DFT results

Within HSE06-D3(BJ)//r2SCAN+rVV10, the reaction Ge-O-H* + Zr(NMe2)4 → Ge-O-Zr(NMe2)3* + HNMe2 (next cycle's ligand exchange; following O-H* + GeCl4 → O-GeCl3* + HCl and then O-GeCl3* + H2O → O-GeCl2(OH)* + HCl and then O-GeCl2(OH)* + H2O → O-GeCl(OH)2* + HCl and then O-GeCl(OH)2* + H2O → O-Ge(OH)3* + HCl; the grafted Ge is bonded to one O of the surface) on α-cristobalite SiO₂(101) with a single-silanol surface concentration of 4.9 × 10¹⁴ cm⁻² (1.63 nm² cell) (remark: not checked against measurements) is found to have a ΔE_ads of the pre-reaction complex (negative when bound) of -1.53 eV, an E_rxn (non-interacting reactants to non-interacting products) of -1.41 eV, an energy of reaction ΔEr at the most favourable site studied (reactants and products both separated) of -1.57 eV, an E(adsorbed products before desorption) − E(separated reactants) of -2.00 eV and a desorption energy of the gas-phase product of 0.59 eV.